We ran HSE06 on the (101) surface of CaFe2Si2 (space group I4/mmm) (10.8 Å film) and found that its magnetization M is 0.84 μB/atom.

When the (001) surface of GdTiO3 (space group Pnma) (5.3 Å film) is calculated with PBEsol, the magnetization M is 1.26 μB/atom.

When intermetallic V2Co2PtNi3 (space group I4mm) is calculated with r2SCAN, the magnetization M is 0.68 μB/atom.

When the (110) surface of Ti4Fe5Ga (space group P4/mmm) (4.1 Å film) is calculated with PBEsol (remark: doubtful), the magnetization M is 0.43 μB/atom.

We ran r2SCAN on UNI (space group P4/nmm) and found that its magnetization M is 0.67 μB/atom.

We ran r2SCAN on the (010) surface of MnFe4Ni (space group Amm2) (8.5 Å film) and found that its magnetization M is 2.71 μB/atom.

We ran r2SCAN on a (110)-oriented intermetallic ErAu4 surface (space group I4/m) (9.4 Å slab) and found that its magnetization M is 0.57 μB/atom.

When a (110)-oriented intermetallic PuRu surface (space group Pm-3m) (7.0 Å slab) is calculated with PBEsol+SOC (remark: doubtful), the magnetization M is 1.95 μB/atom.

We ran LDA on Mn2Fe4MgZnN2 (space group I4/mmm) and found that its magnetization M is 0.87 μB/atom.

When a (0001)-oriented intermetallic Ni3Fe surface (space group P63/mmc) (4.0 Å slab) is calculated with optB86b-vdW+SOC (remark: doubtful), the magnetization M is 1.16 μB/atom.

When a (100)-oriented rutile chromium dioxide surface (11.0 Å slab) is calculated with PBEsol, the magnetization M is 0.67 μB/atom.

We ran r2SCAN+rVV10 on nickel selenite (space group Pnma) (remark: not the ground state) and found that its magnetization M is 0.40 μB/atom.

We ran r2SCAN+rVV10 on intermetallic RuCoNi (space group C2/m) and found that its magnetization M is 1.05 μB/atom.

We ran HSE06 on a (100) film of YRu2GeSi (about 8 Å thick, with Fe for the outermost Ru) and found that its magnetization M is 0.45 μB/atom.

When Sc3VO6 (scandium vanadium oxide) (space group R3) is calculated with HSE06, the magnetization M is 0.20 μB/atom.

We ran r2SCAN on the (100) surface of CaFeO3 (space group Pnma) (5.3 Å film) and found that its magnetization M is 0.80 μB/atom.